Calculated properties

Compound  System  Theory  Remark  Result
α-cristobalite SiO₂(101) surface with 4.9 single silanol groups per nm²  band of the Si-O stretch of O bonded to Hf and Si (mixed with the Hf-O stretch of O bonded to Hf and Si; one mode per cell) at the reacting site before the step O-HfCl3* + O → O-HfOCl2* + Cl (earlier: HfCl4 binds at O-H and loses Cl as HCl), cell area 1.6 nm²  rev-vdW-DF2  not checked against measurements  IR intensity per cell with the field normal to the surface 360 km/mol
(001) face of silicon (2×1 structure, rest of the surface covered with H)  band of the umbrella of SiH3 bonded to Si (one mode per cell) at the reacting site after the step SiH3CH3(g) → SiH3* + CH3* (at the two atoms of one dimer (bare Si and bare Si)), cell area 2.4 nm²  DFT-PBEsol  not checked against measurements; the product may have lower forms  IR intensity per cell with the field normal to the surface 96 km/mol
hydroxylated monoclinic HfO2(-111), with 2.3 terminal OH and 2.3 bridging OH per nm²  band of the symmetric C-H stretch of CH2 bonded to Al and C (one mode per cell) at the reacting site after the step O-H* + AlEt3 → O-AlEt2* + C2H6, 1.3 nm² cell  r²SCAN+rVV10  not checked against measurements; the product may have lower forms  IR intensity per cell with the field normal to the surface 5.4 km/mol
hydroxylated cubic bixbyite Y₂O₃(111) at a bridging OH coverage of 3.1 per nm²  band of the Y-O stretch of O bonded to Mo and Y (mixed with the Mo-Cl stretch of Cl bonded to Mo; one mode per cell) at the reacting site after the step O-H* + MoO2Cl2 → O-MoO2Cl* + HCl, cell area 1.9 nm²  rev-vdW-DF2  not checked against measurements; the product may have lower forms  IR intensity per cell with the field normal to the surface 6.2 km/mol
a-InGaZnO₄ surface at a coverage of 6.9 OH/nm²  band of the symmetric Si-H stretch of SiH2 bonded to two O (one mode per cell) at the reacting site after the step O-SiH2(NEt2)* + H2O → O-SiH2(OH)* + HNEt2 (earlier: SiH2(NEt2)2 binds at O-H and loses NEt2 as HNEt2), cell area 1.2 nm²  DFT-PBEsol  not checked against measurements; one small patch, and a learned potential made the glass; the product may have lower forms  IR intensity per cell with the field normal to the surface 6.4 km/mol
La₂O₃(0001) (hexagonal, hydroxylated, 10.0 OH/nm²)  band of the La-O stretch of O bonded to Hf and three La (mixed with the La-O stretch of OH bonded to three La; the lower in wavenumber of 2 such; one mode per cell) at the reacting site after the step O-H* + O-HfCl3* → (O)2HfCl2* + HCl (earlier: HfCl4 binds at O-H and loses Cl as HCl), cell area 1.2 nm²  rev-vdW-DF2  not checked against measurements; one of several forms of this termination; the product may have lower forms; less sure, as it couples to atoms that were held  IR intensity per cell with the field normal to the surface 0.7 km/mol
(0001) surface of β-Si₃N₄ bearing 6.0 NH₂ and 6.0 NH per square nanometer  band of the antisymmetric Si-N stretch of N bonded to Hf and two Si (one mode per cell) at the reacting site before the step N-HfCl2(NH2)* + NH3 → N-HfCl(NH2)2* + HCl (earlier: HfCl4 binds at N-H and loses Cl as HCl, then NH3 replaces the grafted group's Cl with NH2, releasing HCl), cell area 1.5 nm²  rev-vdW-DF2  not checked against measurements  IR intensity per cell with the field normal to the surface 43 km/mol
bare Al(111)  band of the antisymmetric Mo-F stretch of F bonded to Al and Mo (mixed with the motion of the slab's own bonds; 2 modes per cell) at the reacting site after the step MoF6 → MoF5* + F*, 1.1 nm² cell  r²SCAN+rVV10  not checked against measurements; the product may have lower forms; less sure, as it couples to atoms that were held  IR intensity per cell with the field normal to the surface 0.2 km/mol
dimerized Ge(100) slab (2×1 reconstruction, one terminal H per dimer atom)  band of the antisymmetric deformation of CH3 bonded to N (the lower in wavenumber of 2 such; 3 modes per cell) at the reacting site after the step Ge-H* + Hf(NEtMe)4 → Ge-Hf(NEtMe)3* + HNEtMe, cell area 1.3 nm²  r²SCAN+rVV10  not checked against measurements; the product may have lower forms  IR intensity per cell with the field normal to the surface 4.3 km/mol
(0001)-oriented α-Al₂O₃ with a hydroxylated surface (15.3 bridging OH sites/nm²)  band of the bend of OH bonded to two Al (the 4th highest in wavenumber of 4 such; one mode per cell) at the reacting site after the step O-H* + Si(nPr)Cl3 → O-Si(nPr)Cl2* + HCl, cell area 1.4 nm²  rev-vdW-DF2  not checked against measurements; the product may have lower forms; less sure, as it couples to atoms that were held  IR intensity per cell with the field normal to the surface 28 km/mol
bare (101̄0) facet of GaN  band of the antisymmetric Ga-N stretch of N bonded to three Ga and Hf (the 3rd highest in wavenumber of 3 such; one mode per cell) at the reacting site after the step HfCl4 → HfCl3* + Cl*, cell area 1.0 nm²  DFT-PBEsol  not checked against measurements; the product may have lower forms; less sure, as it couples to atoms that were held  IR intensity per cell with the field normal to the surface 5.8 km/mol
pristine Ir(111) slab  band of the skeletal bend at N bonded to two C and two Ir (mixed with the skeletal bend at Ir bonded to 9 Ir and N; the 3rd highest in wavenumber of 3 such; one mode per cell) at the reacting site before the step NMe2* + H* → HNMe2 (earlier: HNMe2 dissociates at a bond to H), cell area 1.0 nm²  DFT-PBEsol  not checked against measurements  IR intensity per cell with the field normal to the surface 0.0 km/mol
AlN(10-10), with one OH on each top Al and one H on each top N  band of the bend of NH bonded to three Al (the 3rd highest in wavenumber of 3 such; 2 modes per cell) at the reacting site after the step O-H* + MoO2Cl2 → O-MoO2Cl* + HCl, 0.9 nm² cell  r²SCAN+rVV10  not checked against measurements; the product may have lower forms  IR intensity per cell with the field normal to the surface 30 km/mol
bare Ru(0001)  band of the skeletal bend at Co bonded to six C and three Ru (mixed with the skeletal bend at Ru bonded to C, O and 9 Ru; one mode per cell) at the reacting site after the step CoCp(CO)2 → Co(C5H5)(CO)* + CO*, 1.0 nm² cell  rev-vdW-DF2  not checked against measurements; the product may have lower forms  IR intensity per cell with the field normal to the surface 5.5 km/mol
OH-terminated monoclinic ZrO₂(1̄11) (4.5 bridging OH nm⁻²)  band of the Hf-Cl stretch of Cl bonded to Hf (one mode per cell) at the reacting site before the step O-H* + O-HfCl3* → (O)2HfCl2* + HCl (earlier: HfCl4 binds at O-H and loses Cl as HCl), cell area 1.3 nm²  DFT-PBEsol  not checked against measurements; less sure, as it couples to atoms that were held; rough, from few k-points  infrared band strength per cell, summed over the two in-plane axes 98 km/mol
4H-SiC(0001), with one OH on each top Si atom  band of the Si-O stretch of OH bonded to Si (the lower in wavenumber of 2 such; 10 modes per cell) at the reacting site before the step O-H* + HfCl4 → O-HfCl3* + HCl, 1.0 nm² cell  DFT-PBEsol  not checked against measurements; an idealized termination; rough, from few k-points  infrared band strength per cell, summed over the two in-plane axes 240 km/mol
pristine Cu(111) slab  band of the bend of CH bonded to two C and Cu (the 8th highest in wavenumber of 8 such; one mode per cell) at the reacting site after the step RuCp2 → Ru(C5H5)* + C5H5*, cell area 0.9 nm²  rev-vdW-DF2  not checked against measurements; the product may have lower forms  IR intensity per cell with the field normal to the surface 0.0 km/mol
bare Mo(110)  band of the C-H stretch of CH bonded to two C and two Mo (mixed with the antisymmetric C-H stretch of CH3 bonded to C; one mode per cell) at the reacting site after the step Pt(MeCp)Me3 → Pt(MeCp)Me2* + Me*, 1.1 nm² cell  rev-vdW-DF2  not checked against measurements; other bonds also changed, which the equation doesn't show; the product may have lower forms  IR intensity per cell with the field normal to the surface 0.0 km/mol